First-principles data

F on O's site in rutile TiO2 in P42/mnm (charge 0, spin 1/2, about Cs symmetry, nucleus: Ti with 6 O at 1.92 to 2.00 Å, 3.5 Å from the atom with the most spin) was studied in PBEsol on HSE06 geometries (remark: hardly checked against measurements for such a metal; the orbital term is left out, and may be large), where its ⁴⁷Ti anisotropic hyperfine coupling b (A∥ = a + 2b) equals -0.49 MHz.

Within r²SCAN on HSE06 geometries, Ti at an interstitial site (Ti_i) in 4H-silicon carbide in P63mc (4H polytype, charge 0, spin 1, about Cs symmetry, nucleus: Ti with 6 C at 2.13 to 2.36 Å and 6 Si at 2.20 to 2.46 Å, part of the defect and with the most spin) (remark: transition-metal guests' couplings missed their lab check; the ground state is unsure; the orbital term is left out, and may be large; in a test radical the isotropic part was over 25% off the all-electron value) is found to have a ⁴⁷Ti anisotropic hyperfine coupling b (A∥ = a + 2b) of -2.75 MHz.

Ti at an interstitial site (Ti_i) in beta-silicon nitride (charge 0, spin 1, about Ci symmetry, nucleus: Ti with 6 N at 2.44 to 2.46 Å and 6 Si at 2.71 to 2.81 Å, part of the defect and with the most spin) was studied in r²SCAN on HSE06 geometries (remark: transition-metal guests' couplings missed their lab check; this charge is never the stable one; the orbital term is left out, and may be large; in a test radical the isotropic part was over 25% off the all-electron value), where its ⁴⁷Ti anisotropic hyperfine coupling b (A∥ = a + 2b) equals 3.25 MHz.

A Ti atom occupying a Ga lattice site (Ti_Ga) in alpha-gallium(III) nitride (charge 0, spin 1/2, about Cs symmetry, nucleus: Ti with 4 N at 1.99 to 2.04 Å, part of the defect and with the most spin) was studied in r²SCAN on HSE06 geometries (remark: transition-metal guests' couplings missed their lab check; the orbital term is left out, and may be large; in a test radical the isotropic part was over 25% off the all-electron value), where its ⁴⁷Ti anisotropic hyperfine coupling b (A∥ = a + 2b) equals 14.4 MHz.